Simulation summary

Calculations on orthorhombic ordered VSe0.5S0.5 [No. 44] with LAK yield a density of states within about 0.2 eV of the Fermi level of 0.803 states/eV per atom and a mean Fermi velocity of 3.162 10⁵ m/s.
With PET-MAD-S 1.6 (machine-learned potential), we obtain for SnPSe3 [P21/c] (-3% uniaxial strain along [100]) an energy relative to the unstrained cell of 3.563 meV/atom and a uniaxial stress, positive in tension of -1.424 GPa.